Computed values

compound & symmetry & theory & result \\
\hline
La$_5$Ag$_2$Bi & No. 140 & DFT (r2SCAN) & D(E$_F$) with spin-orbit interaction 1.00 per eV per atom \\
Sn3TeSe6 & P21/m & r2SCAN+rVV10 & D(E$_F$) with spin-orbit interaction 0.01 per eV per atom \\
La$_6$Ge$_2$BiTe$_3$ & No. 12 & r2SCAN+rVV10 & D(E$_F$) with spin-orbit interaction 0.24 per eV per atom \\
Pt7CuGe2 & I4/mmm & DFT (r2SCAN) & D(E$_F$) with spin-orbit interaction 0.52 per eV per atom \\
AlGePo & No. 166 & r2SCAN+rVV10 & D(E$_F$) with spin-orbit interaction 0.001 per eV per atom \\
Na$_2$YIrO$_6$ & No. 14 & DFT (r2SCAN) & D(E$_F$) with spin-orbit interaction 0.40 per eV per atom; cohesive energy per atom with spin-orbit coupling (SOC) 4.80 eV atom⁻¹ \\
HfMn$_2$Ni$_9$ & No. 123 & DFT (r2SCAN) & D(E$_F$) with spin-orbit interaction 0.55 per eV per atom; cohesive energy per atom with spin-orbit coupling (SOC) 4.73 eV atom⁻¹ \\
Pt$_6$Cu$_5$Si & No. 71 & DFT (r2SCAN) & D(E$_F$) with spin-orbit interaction 0.35 per eV per atom; cohesive energy per atom with spin-orbit coupling (SOC) 4.89 eV atom⁻¹ \\
Sc$_4$IrAg$_3$ & No. 123 & DFT (r2SCAN) & D(E$_F$) with spin-orbit interaction 0.74 per eV per atom \\
Mg3TaRh4 & R-3m & DFT (r2SCAN) & D(E$_F$) with spin-orbit interaction 0.26 per eV per atom; cohesive energy per atom with spin-orbit coupling (SOC) 4.87 eV atom⁻¹ \\
La$_2$YRh$_4$Sb$_3$ & No. 115 & DFT (r2SCAN) & D(E$_F$) with spin-orbit interaction 0.62 per eV per atom \\
NbMoTe$_4$ & No. 6 & r2SCAN+rVV10 & D(E$_F$) with spin-orbit interaction 0.22 per eV per atom \\
CrRh2Ir & P4/mmm & DFT (r2SCAN) & D(E$_F$) with spin-orbit interaction 0.92 per eV per atom; cohesive energy per atom with spin-orbit coupling (SOC) 5.28 eV atom⁻¹ \\
Rb$_3$CaNp$_2$O$_9$ & No. 164 & DFT (r2SCAN) & D(E$_F$) with spin-orbit interaction 0.74 per eV per atom \\
NaNiPaTe$_3$ & No. 11 & r2SCAN+rVV10 & D(E$_F$) with spin-orbit interaction 0.50 per eV per atom \\
Na$_2$Pd$_2$PaS$_4$ & No. 12 & DFT (r2SCAN) & D(E$_F$) with spin-orbit interaction 0.15 per eV per atom \\